reaction Ir(MeCp)(chd)* → Ir(MeCp)* + chd* on Ir(211) precovered with 1.6 (MeCp) per nm², 1.82 nm² cell, chd: 1,3-cyclohexadiene
functional: harmonic transition-state theory on RPBE//rev-vdW-DF2
remark: may be too fast, as any rise to the separated fragments isn't counted
log10(sr) at 300 °C, with sr the reactive sticking coefficient without blocking by the layer: -25.5

o-HfO2 (space group Pca21), Ta dopant on a Hf site adjacent to a Mg dopant on a Hf site, charge 0, spin 1/2, about C1 symmetry, nucleus: Hf with 7 O at 2.02 to 2.26 Å, 2.24 Å from the atom with the most spin
functional: DD-PBE0 on HSE06 geometries
remark: this charge is never the stable one; the electron may be partly the host's own; the isotropic part lacks core polarization
Hf-177 isotropic HFCC: -15.2 MHz
¹⁷⁷Hf anisotropic hyperfine parameter b (A∥ = a + 2b): 0.30 MHz

Zr_Ni substitutional defect 3.8 Å beneath the Ni-terminated (100) surface of δ-Ni2Si, b < a < c setting
functional: r2SCAN+rVV10 on rescaled rev-vdW-DF2 geometries
remark: the same calculation in rev-vdW-DF2 missed its lab check on pure metals; the clean slab may be magnetic; a whole plane shifted sideways, so it may depend on the slab's size
incorporation energy of Zr in place of Ni with respect to crystalline Zr and ferromagnetic crystalline Ni: 1.24 eV

wurtzite GaN (space group P63mc), Cu dopant on a Ga site, defect conc. 1E20/cm³, zero charge, 2 unpaired e⁻, directional avg.
functional: HSE06 (partly with r2SCAN force constants) + T-matrix and Boltzmann transport
remark: the same calculation in r2SCAN missed its lab check; leaves out scattering by the defect's spin or reorientation; rough, as its electronic state depends on the k-points
lattice thermal conductivity suppression (1 − κL/κL,0) at 300 K: 55 %
increase in thermal resistivity at 300 K: 5.0 m K/kW

(001)-oriented BaTiO3/BaZrO3 perovskite superlattice, 2 and 2 cation planes in turn, stress-free, space group Pnc2, pseudocubic axes a ≤ b, single domain at 0 K and fixed strain
functional: r2SCAN+rVV10 with PBEsol's Born charges and ε∞
remark: this method missed its lab check; the cell is polar, so this may be a frozen ferroelectric's response
orientationally averaged static dielectric constant: 39.0
static permittivity ε⊥ perpendicular to the layers: 55.1
static dielectric tensor component εaa: 30.9
static permittivity in the b direction: 30.9
static relative permittivity along the c axis: 55.1

reaction Ni(iPr-amd)2* → Ni(iPr-amd)* + iPr-amd* on Al/Ni-terminated NiAl(110) precovered with 7.3 CH3 per nm², 1.64 nm² cell, iPr-amd: N,N'-diisopropylacetamidinate
functional: harmonic transition-state theory on optB88-vdW//rev-vdW-DF2
remark: the same calculation in rev-vdW-DF2 missed its lab check on clean surfaces' barriers; the barrier may be too high, as the path starts above the reactants' lowest state; only an estimate, as no saddle converged; may be too fast, as any rise to the separated fragments isn't counted
log10 of the forward rate coefficient in s⁻¹ at 200 °C: -16.7
log10 of the forward rate coefficient in s⁻¹ at 300 °C: -11.8
log10 of the forward rate coefficient in s⁻¹ at 400 °C: -8.3
log10(sr) at 300 °C, with sr the reactive sticking coefficient without blocking by the layer: -18.8

Si dangling bond back-bonded to two Si and one O near the HfO2/Si(001) interface, 0.4 Å into the Si from interface 1, the upper (001) face of Si against HfO2, total charge 0, reaction: Si-H + H2O → Si-OH + H2
functional: RPBE + transition-state theory with a kT/h prefactor
remark: one path at one site in one model; more than one step, with one saddle converged; not checked against measurements
log10 of the backward rate constant in s⁻¹, including ZPE correction, at 125 °C: -13.8
log10 of the backward rate constant in s⁻¹, including ZPE correction, at 400 °C: -2.6

α-cristobalite SiO2(101) with 4.9 single silanols per nm², band of the Si-O stretch of OH bonded to Si (mixed with the bend of OH bonded to Si; motion of the slab's own bonds; the higher in wavenumber of 2 such; one mode per cell) at the reacting site before the step O-MoOCl3* + H2S → O-MoOCl2(SH)* + HCl (earlier: MoOCl4 binds at O-H and loses Cl as HCl), 1.6 nm² cell
functional: rev-vdW-DF2
remark: such values missed their lab check in r2SCAN+rVV10
band position (harmonic approximation): 913 1/cm

Si2N2O (amorphous), reaction Si-O + CH3OH → Si-OCH3 + H-O of one molecule with one Si-O bond, at one 1.63 Å bond picked for a low transition state and for a low product, with the attacked Si bonded to 3 O and 1 N, and the leaving O to 2 Si at an angle of 120° to the bond, in the product
functional: r2SCAN+rVV10
remark: a learned potential made the glass; the attacked bond doesn't fully break
interatomic distance from the attacked Si center to the leaving-group O: 1.92 Å
distance from the molecule-derived O to the attacked Si site: 1.64 Å
d(O_molecule–H_transferred): 2.53 Å
distance between the leaving-group oxygen and the transferring hydrogen: 0.99 Å

HBr/anatase-TiO2(001), clean surface, non-dissociative adsorption, θ = 0.78 nm⁻²
functional: r2SCAN+rVV10
remark: the real surface's reconstruction is left out; the surface is metastable, as it has a lower form; at best metastable, as a reacted form is lower in r2SCAN+rVV10; a bond of the surface opens
slab deformation energy: 0.34 eV
ΔE_def of the adsorbate: 0.00 eV
interaction energy between the deformed adsorbate and the deformed surface: -0.86 eV
dispersion component of the adsorption energy from the nonlocal correlation functional: -0.11 eV
ΔE_ZPE on adsorption: 0.06 eV
highest harmonic wavenumber of the adsorbate: 2505 1/cm

step Ru(cyclo-CH2CHCHCHCHCH)* → Ru* + cyclo-CH2CHCHCHCHCH* on Ru(10-15) + 11.8 O/nm², in-plane cell area 1.35 nm²
functional: optB88-vdW//rev-vdW-DF2
remark: the same calculation in rev-vdW-DF2 missed its lab check on clean surfaces' barriers; the layer rearranges into a higher form than its reference, and a lower one may exist; the barrier may be too high, as the path starts above the reactants' lowest state; the search may have missed a lower arrangement of the layer; a lower path may have been missed; only an estimate, as no saddle converged
energy barrier for the surface reaction from the adsorbed initial state: 1.54 eV

amorphous Ga-Zn-O with Ga:Zn = 2:1, O atom (bonded to 2 Ga and 1 Zn; 3.24 Å from the defect) at an O vacancy with two H 3.4 and 5.8 Å away (charge +2; as one H on metal and a hydroxyl; the missing O was bonded to 2 Ga and 1 Zn; the metals nearest to the vacant site are Ga at 1.7 Å, Ga at 2.0 Å, Zn at 2.2 Å, Ga at 3.3 Å and Zn at 3.4 Å)
functional: HSE06 on r2SCAN geometries
remark: such values missed their lab check; a learned potential made the glass; includes a lasting rearrangement of the glass
¹⁷O QCC (C_Q): 6.04 MHz

theta-Al2O3 (space group C2/m), Hf on Al's site next to a vacancy of Al, charge +1, spin 3/2, on the Al site with 4 O at a mean 1.77 Å and the Al site with 4 O at a mean 1.77 Å, about Cs symmetry, nucleus: O with 3 Al at 1.77 to 1.97 Å, 3.81 Å from the atom with the most spin
functional: PBEsol on HSE06 geometries
remark: the ground state is unsure
isotropic part of the ¹⁷O hyperfine tensor: -11.6 MHz
electron–nuclear dipolar coupling constant T for ¹⁷O (A∥ = A_iso + 2T): -13.0 MHz
¹⁷O NQCC: 0.92 MHz
atomic spin population (Voronoi partitioning): 0.240 electrons

SiO2 on 4H-SiC(11-20), C atom (bonded to 3 Si at 1.77 to 1.78 Å; 2.1 Å from the defect's centre; 5.5 Å into the 4H-SiC from the interface) at a Si vacancy (charge -3; spin moment 1 μB; 3.8 Å into the 4H-SiC from the interface) in a stack
functional: HSE06 ΔSCF
remark: atoms' shifts narrowly missed their lab check; one small model of the interface; the mean of any spin-split line
C 1s XPS chemical shift from the mean binding energy in the defect-free 4H-SiC interior: -3.14 eV

NH2- and H-passivated Si(100)-2×1 (one of each per dimer, NH2 lining one side of the row and H the other), Ta atom (bonded to 5 Cl, and to N of the surface) of intact adsorbed TaCl5, coverage 0.85 × 10¹⁴ cm⁻²
functional: r2SCAN ΔSCF on r2SCAN+rVV10 geometries
remark: not checked against measurements; less sure for a transition metal in a compound
initial-state contribution to the Ta 4f7/2 core-level shift relative to Ta bonded to 5 Cl in gas-phase TaCl5: -0.95 eV

zinc-blende SZn, Al dopant on a Zn site, charge +1, atom: Zn with 4 S at 2.32 to 2.40 Å, 3.8 Å from the defect
functional: HSE06 ΔSCF on r2SCAN geometries
remark: such values missed their lab check, which had only other elements
ΔEB(Zn 2p) relative to the perfect crystal: 0.46 eV

C adsorbed on Mo(111), C at its most stable site, 1.9 atoms/nm²
functional: rev-vdW-DF2
Δr_max (host atoms): 0.24 Å
host-lattice strain energy: 0.53 eV

a-Ga2O3, O atom (bonded to 3 Ga at 1.86 to 1.96 Å), defect-free quenched configuration #6
functional: r2SCAN with semicore states
remark: such values missed their lab check; a learned potential made the glass
¹⁷O QCC (C_Q): 5.98 MHz

Sb-doped rutile TiO2 (4 Sb on Ti sites and 1 Ti vacancy per 12 formula units), lowest arrangement found, stress-free, space group Pmm2, the ideal rutile cell's axes a ≤ b
functional: PBEsol on r2SCAN+rVV10 geometries
remark: not checked against measurements; the rutile cell can't hold a distortion that may lower it
a-axis Born effective charge averaged over the O atoms: -2.49 e
mean Born charge of oxygen in the b direction: -2.49 e
mean O Born charge Z* parallel to the c axis: -2.81 e

Co (space group Fm-3m), substitutional-interstitial Mn-C pair (Mn on the Co site), separated by 3.06 Å, 3 host atoms adjacent to both, 6 Co around C, 108-site supercell
functional: r²SCAN
minimum C-Co distance: 1.86 Å

amorphous Ga-Zn oxide (Ga:Zn = 1:1), Zn atom (with a share of the trapped electrons; neighbours O at 1.85 and 2.36 Å; nearest metal Ga at 2.39 Å; 1.89 Å from the defect) at an O vacancy (charge 0; the missing O was bonded to 2 Ga and 1 Zn; nearest metals Ga at 1.7 Å, Zn at 1.9 Å, Ga at 2.9 Å, Ga at 3.0 Å and Ga at 3.6 Å)
functional: HSE06 ΔSCF on r2SCAN geometries
remark: not checked against measurements; a learned potential made the glass; includes a lasting rearrangement of the glass
Zn 2p core-level shift (CLS) from the mean Zn binding energy in the pristine film: 0.73 eV

adsorbed NH2 on bare Ni(100), non-dissociative adsorption, θ = 1.04 nm⁻²
functional: r2SCAN+rVV10
shortest N(adsorbate)-Ni(surface) bond length: 1.91 Å
largest N-H bond length change, adsorbed minus free molecule: -0.010 Å

gas-phase abstraction Ti(N(CH3)2)2Cl2 + NH2 → Ti(CH3NCH2)(N(CH3)2)Cl2 + NH3
functional: ωB97X-D3(BJ)
R_C–H (reacting bond in reactant 1): 1.11 Å
MBO(C–H) for the reacting bond in the first reactant: 0.95
net charge on the Ti atom in reactant 1 by Hirshfeld partitioning: 0.45 e
net atomic charge on the first reactant's reaction-site C from Hirshfeld population analysis: -0.05 e

tetragonal (P42/nmc) Hf0.5Zr0.5O2:Pr with Pr at a cation-site fraction of 18.8% and compensating V_O at an O-site fraction of 4.69%, σ = 0, single SQS configuration, Hf13Zr13Pr6O61
functional: r²SCAN
remark: the same calculation in r2SCAN+rVV10 missed its lab check; the tetragonal cell is distorted, and is tetragonal only on average; the cell is held, and may deform if free; nearer to cubic than to tetragonal
⟨ε^S⟩, static relative permittivity: 29.8
lowest eigenvalue of the clamped static dielectric tensor: 27.0
middle eigenvalue of the static dielectric tensor at fixed strain: 29.4
largest principal static εr at constant strain: 33.0

amorphous In-Ga-Zn-O (In:Ga:Zn = 1:3:6), Zn atom (bonded to 5 O; to 4 O without the defect; 2.87 Å from the defect) at interstitial H (charge -1; as a hydroxyl; nearest metals Ga at 2.5 Å, Zn at 2.7 Å, Ga at 2.8 Å, Zn at 2.9 Å and In at 2.9 Å)
functional: HSE06 on r2SCAN geometries
remark: such values missed their lab check; a learned potential made the glass; metals trap two of the electrons, and in HSE06 such forms are almost never as stable as charge +1; includes a lasting rearrangement of the glass
⁶⁷Zn NQCC (C_Q): 21.6 MHz

bare Al(111), C atom (bonded to O and 2 C) of intact adsorbed hexafluoroacetylacetone (enol), coverage 0.91 per nm²
functional: PBEsol ΔSCF on r2SCAN+rVV10 geometries
remark: not checked against measurements
core-level C 1s binding-energy shift (relative to C bonded to O and 2 C in gaseous Hhfac, 1.23, 1.43 and 1.54 Å from its heavy neighbours, after adding the adsorbate-free surface's work function): -4.18 eV

InN (P63mc) with Se on 1.39% of the N sites (4.5×10²⁰ cm⁻³), periodic array of neutral dopants, at the undoped r2SCAN lattice, no spin-orbit coupling
functional: LAK on r2SCAN geometries
remark: not checked against measurements
Fermi level position above the CBM: 1.171 eV

tungsten-doped R3m InGaZnO4 with a dopant concentration of 1.4×10²¹ cm⁻³ (11.1% of the gallium sites), host crystal with unmixed Ga and Zn layers at its undoped r2SCAN lattice constants, regularly spaced neutral dopants on sites with mirror symmetry only, without spin-orbit effects
functional: HSE06 on r2SCAN geometries
remark: not checked against measurements; another form is close in energy, and other methods may prefer it; unreliable, as the coarse k-mesh may polarize the carriers falsely
minority-minus-majority spin splitting of the valence band maximum (VBM): 0.021 eV
conduction band edge spin splitting (minority minus majority): 0.033 eV

amorphous In-Ga-Zn-O (In:Ga:Zn = 1:2:1), In atom (neighbours O at 2.07, 2.14, 2.14, 2.17, 2.23 and 2.57 Å; nearest metal Ga at 2.94 Å; 5.16 Å from the defect) at an O vacancy holding one H (charge 0; as H on metal; the missing O was bonded to 1 In, 1 Ga and 1 Zn; nearest metals Ga at 1.8 Å, Zn at 2.2 Å, In at 2.5 Å, Zn at 3.2 Å and Ga at 3.2 Å)
functional: LAK on r2SCAN geometries
remark: a learned potential made the glass; this form is never the stable one in HSE06
s-projected atomic spin population (PAW sphere): 0.003 electrons
p-projected spin density integrated over the atomic PAW sphere: 0.002 electrons
d-orbital spin population in the atom's PAW sphere: 0.000 electrons

amorphous In-Ga-Zn-O (In:Ga:Zn = 5:1:6), O atom (bonded to 1 In, 1 Ga and 1 Zn; 2.56 Å from the defect) at interstitial H (charge -1; as a hydroxyl; nearest metals Zn at 2.4 Å, Zn at 2.4 Å, In at 2.6 Å, In at 2.7 Å and Ga at 3.1 Å)
functional: HSE06 on r2SCAN geometries
remark: such values missed their lab check; a learned potential made the glass; it may ionize in a larger cell; metals trap two of the electrons, and in HSE06 such forms are almost never as stable as charge +1
¹⁷O QCC (C_Q): 5.24 MHz

the gas-phase dissociative electron attachment e⁻ + Mg(OH)(dmap) → Mg(dmap) + OH⁻, dmap: 1-dimethylamino-2-propoxo
functional: PBE0-D3(BJ)//ωB97X-D3(BJ)
remark: not checked against measurements
thermodynamic threshold (T = 0 K): 3.10 eV

reaction in which Br2 oxidises the Ge–Ge bond of the germanium model fragment Ge(GeH3)(OH)2-GeH3 in an aqueous medium, 3 extra explicit waters, c(etchant) = 1 mol/L, oxidation in one step
functional: PBE0-D3(BJ)/SMD//B3LYP-D4
remark: this method missed its lab check
Gibbs free energy of the reactant complex relative to the separated reactants at 25 °C: 24.1 kJ/mol
activation Gibbs energy ΔG‡ with respect to separated reactants, 2 Ge–Br bonds forming as Ge–Ge and Br–Br bonds break, 25 °C: 54.3 kJ/mol
free energy of the product complex with respect to the isolated reactants at 25 °C: -227.7 kJ/mol